DFT results

When orthorhombic CuSiP₂ [Ima2] is calculated with GGA-PBEsol, the V/N is 17.4 Å³ per atom.

When cubic CuRh₂Te₄ [Fd3̄m] is calculated with LDA, the V/N is 23.0 Å³ per atom.

When tetragonal Mg₄ZrAg₅ [P4/mmm] (-0.5% biaxial strain parallel to (110)) is calculated with r²SCAN, the V/N is 18.2 Å³ per atom.

We ran PET-OMAD-S (machine-learned potential) on orthorhombic Ru₂PtPdNi₄ [Pmm2] and found that its V/N is 12.3 Å³ per atom.

We ran rVV10 on Xe [P63/mmc] and found that its V/N is 54.2 Å³ per atom.

We ran GGA-PBEsol on hexagonal CoNiAg₂ [P6̄m2] and found that its V/N is 13.7 Å³ per atom.

We ran PET-OMAD-S (machine-learned potential) on cubic MgPtNiIn [F4̄3m] (uniaxial [111] strain of +2%) and found that its V/N is 15.6 Å³ per atom.

We ran GGA-PBEsol on tetragonal BaMn₂Ge₂ [I4/mmm] (+1% biaxial strain parallel to (001)) and found that its V/N is 20.3 Å³ per atom.